Calculated properties

Task: estimate the r²SCAN+rVV10 result for Fm-3m Ni(111) on R-3m Ca2PI(0001).
Answer: d$_{min}$ (film–substrate) 2.55 angstrom and interface dipole 0.683 eV

Task: estimate the r²SCAN+rVV10 result for the inverse perovskite Ti$_{3}$InN(100)/SiC(110) [F-43m] interface.
Answer: d$_{min}$ (film–substrate) 1.85 angstrom and interface dipole -1.36 eV

Task: estimate the r²SCAN+rVV10 result for the body-centered cubic W(110)/tetragonal BaHfN$_{2}$(001) interface.
Answer: d$_{min}$ (film–substrate) 3.45 angstrom and interface dipole 2.75 eV

Task: estimate the r²SCAN+rVV10 result for the rhombohedral Bi$_{2}$Se$_{3}$(0001)/cubic Si(111) interface.
Answer: d$_{min}$ (film–substrate) 2.31 angstrom

Task: estimate the r²SCAN+rVV10 result for the H-phase Ti$_{2}$AlN(0001)/cubic SnF$_{3}$(111) interface.
Answer: d$_{min}$ (film–substrate) 2.06 angstrom and interface dipole -0.808 eV

Task: estimate the r²SCAN+rVV10 result for the face-centered cubic Pd(100)/tetragonal InGaP$_{2}$(112) [zincblende (110)] interface.
Answer: d$_{min}$ (film–substrate) 2.25 angstrom and interface dipole 0.731 eV

Q: What does r²SCAN+rVV10 give for Cmcm TiSi2(021) on R-3m KDyS2(0001)?
A: The d$_{min}$ (film–substrate) is 3.33 angstrom and the interface dipole is 2.87 eV.

Q: What does r²SCAN+rVV10 give for the tetragonal TiGa$_{3}$(112)/tetragonal CaMoO$_{4}$(001) interface?
A: The d$_{min}$ (film–substrate) is 1.91 angstrom and the interface dipole is -0.0130 eV.

Q: What does r²SCAN+rVV10 give for the face-centered cubic Al(100)/rhombohedral CaCN$_{2}$(01-12) interface?
A: The d$_{min}$ (film–substrate) is 2.09 angstrom and the interface dipole is 2.10 eV.

Q: What does r²SCAN+rVV10 give for I41/amd Sn(100) on P-3m1 Ba5Ta4O15(0001)?
A: The d$_{min}$ (film–substrate) is 2.81 angstrom and the interface dipole is 1.40 eV.

Task: estimate the r²SCAN+rVV10 result for the tetragonal Ta$_{2}$Ni(110)/monoclinic As$_{2}$Se$_{3}$(010) interface.
Answer: d$_{min}$ (film–substrate) 2.45 angstrom and interface dipole -0.733 eV

Task: estimate the r²SCAN+rVV10 result for the monoclinic TiS$_{3}$(001)/cubic Si(100) interface, fit 3.
Answer: d$_{min}$ (film–substrate) 2.08 angstrom and interface dipole 0.589 eV